DFT results

[PET-OMat-S (machine-learned potential)] Cr₂NbWN₄ [P3m1]: elastic constant C44 = 19.90 GPa, ν_H = 0.426, aggregate compressional wave velocity V_P = 5.896 km/s, S-wave velocity of the polycrystalline material = 2.111 km/s, Debye temperature from elastic wave velocities = 315.8 K
[PET-MAD-S 1.6 (machine-learned potential)] Ca₂MoO₄ [I4/mmm]: elastic constant C44 = 57.03 GPa, ν_H = 0.325, aggregate compressional wave velocity V_P = 7.286 km/s, S-wave velocity of the polycrystalline material = 3.708 km/s, Debye temperature from elastic wave velocities = 527.0 K
[PET-OMat-S (machine-learned potential)] WPt₄Ag₃ [I4/mmm]: elastic constant C44 = 68.30 GPa, ν_H = 0.344, aggregate compressional wave velocity V_P = 3.899 km/s, S-wave velocity of the polycrystalline material = 1.899 km/s, Debye temperature from elastic wave velocities = 250.5 K
[DFT-r2SCAN] ordered Cd₀.₅Hg₀.₅Se [P4̄m2]: elastic constant C44 = 21.05 GPa, ν_H = 0.373, aggregate compressional wave velocity V_P = 3.241 km/s, S-wave velocity of the polycrystalline material = 1.460 km/s, Debye temperature from elastic wave velocities = 159.0 K
[DFT (LDA)] RhSn2 [Fm-3m]: elastic constant C44 = 32.35 GPa, ν_H = 0.372, aggregate compressional wave velocity V_P = 4.280 km/s, S-wave velocity of the polycrystalline material = 1.933 km/s, Debye temperature from elastic wave velocities = 237.0 K
[SevenNet-l3i5 (machine-learned potential)] H₄Pb₂CuO₄I₂ [P4mm]: elastic constant C44 = 6.23 GPa, ν_H = 0.315, aggregate compressional wave velocity V_P = 2.645 km/s, S-wave velocity of the polycrystalline material = 1.375 km/s, Debye temperature from elastic wave velocities = 173.7 K
[PET-OMat-S (machine-learned potential)] Mg₂HfZrIr₂Ga₂ [P4̄m2]: elastic constant C44 = 66.62 GPa, ν_H = 0.354, aggregate compressional wave velocity V_P = 4.195 km/s, S-wave velocity of the polycrystalline material = 1.995 km/s, Debye temperature from elastic wave velocities = 258.1 K
[PET-OMAD-S (machine-learned potential)] BaCaCu₂As₂ [P3̄m1]: elastic constant C44 = 36.85 GPa, ν_H = 0.230, aggregate compressional wave velocity V_P = 4.438 km/s, S-wave velocity of the polycrystalline material = 2.629 km/s, Debye temperature from elastic wave velocities = 311.0 K
[MACE-MPA-0 (machine-learned potential)] CoPd₄Ni₂Fe [P4mm]: elastic constant C44 = 110.9 GPa, ν_H = 0.308, aggregate compressional wave velocity V_P = 5.260 km/s, S-wave velocity of the polycrystalline material = 2.769 km/s, Debye temperature from elastic wave velocities = 387.3 K
[MACE-MPA-0 (machine-learned potential)] LiBa2CuO4 [P4/mmm]: elastic constant C44 = 40.08 GPa, ν_H = 0.300, aggregate compressional wave velocity V_P = 4.874 km/s, S-wave velocity of the polycrystalline material = 2.603 km/s, Debye temperature from elastic wave velocities = 344.2 K
[PET-OMat-S (machine-learned potential)] Cu₄AgAl₅ [P4/mmm]: elastic constant C44 = 19.42 GPa, ν_H = 0.393, aggregate compressional wave velocity V_P = 4.855 km/s, S-wave velocity of the polycrystalline material = 2.042 km/s, Debye temperature from elastic wave velocities = 285.1 K
[PET-MAD-S 1.6 (machine-learned potential)] NbAuGa [P6̄m2], lattice parameters set to ZrAuGa values: elastic constant C44 = 66.09 GPa, ν_H = 0.309, aggregate compressional wave velocity V_P = 3.964 km/s, S-wave velocity of the polycrystalline material = 2.083 km/s, Debye temperature from elastic wave velocities = 261.8 K
[PET-MAD-S 1.6+D3(BJ) (machine-learned potential)] Na₄ZnP₂ [R3̄m]: elastic constant C44 = 5.34 GPa, ν_H = 0.298
[MACE-MPA-0 (machine-learned potential)] Mo4AlSn [I422]: elastic constant C44 = 36.37 GPa, ν_H = 0.418
[SevenNet-l3i5 (machine-learned potential)] Pd₂AgCu₂In [P6̄m2]: elastic constant C44 = 13.85 GPa, ν_H = 0.417, aggregate compressional wave velocity V_P = 3.966 km/s, S-wave velocity of the polycrystalline material = 1.494 km/s, Debye temperature from elastic wave velocities = 202.0 K
[PET-OMAD-S (machine-learned potential)] PbHgSe₂ [P3m1]: elastic constant C44 = 9.08 GPa, ν_H = 0.368, aggregate compressional wave velocity V_P = 2.731 km/s, S-wave velocity of the polycrystalline material = 1.249 km/s, Debye temperature from elastic wave velocities = 136.5 K
[WC] SrMoF₆ [Fm3̄m]: elastic constant C44 = 3.71 GPa, largest atomic spin magnetic moment = 1.619 Bohr magnetons, ν_H = 0.354
[DFT-r2SCAN] TaNbNiAl [F4̄3m], lattice parameters set to TaMoNiAl values: elastic constant C44 = 35.65 GPa, largest atomic spin magnetic moment = 0.001 Bohr magnetons, ν_H = 0.419, aggregate compressional wave velocity V_P = 4.898 km/s, S-wave velocity of the polycrystalline material = 1.826 km/s, Debye temperature from elastic wave velocities = 252.0 K
[SevenNet-l3i5 (machine-learned potential)] ScB₄N₅ [I4̄]: elastic constant C44 = 140.3 GPa, ν_H = 0.285, aggregate compressional wave velocity V_P = 10.84 km/s, S-wave velocity of the polycrystalline material = 5.944 km/s, Debye temperature from elastic wave velocities = 1029 K
[MEAM (force field)] MnFe₆Ni₇ [P4/mmm]: elastic constant C44 = 78.98 GPa, ν_H = 0.326, aggregate compressional wave velocity V_P = 5.721 km/s, S-wave velocity of the polycrystalline material = 2.908 km/s, Debye temperature from elastic wave velocities = 429.4 K
[PET-OMat-S (machine-learned potential)] Ir₂CoNiAl₄ [P4mm]: elastic constant C44 = 122.1 GPa, ν_H = 0.276, aggregate compressional wave velocity V_P = 5.775 km/s, S-wave velocity of the polycrystalline material = 3.211 km/s, Debye temperature from elastic wave velocities = 455.1 K
[PET-OMat-S (machine-learned potential)] Al₂Cu₃ [R3̄m]: elastic constant C44 = 52.88 GPa, ν_H = 0.325, aggregate compressional wave velocity V_P = 5.387 km/s, S-wave velocity of the polycrystalline material = 2.744 km/s, Debye temperature from elastic wave velocities = 385.2 K
[PET-OMAD-S (machine-learned potential)] CaPbTe₂ [P4/mmm]: elastic constant C44 = 11.93 GPa, ν_H = 0.274, aggregate compressional wave velocity V_P = 3.298 km/s, S-wave velocity of the polycrystalline material = 1.841 km/s, Debye temperature from elastic wave velocities = 191.2 K
[DFT-PBEsol] RhCoInAl [F4̄3m]: elastic constant C44 = 77.95 GPa, ν_H = 0.371, aggregate compressional wave velocity V_P = 5.262 km/s, S-wave velocity of the polycrystalline material = 2.382 km/s, Debye temperature from elastic wave velocities = 331.9 K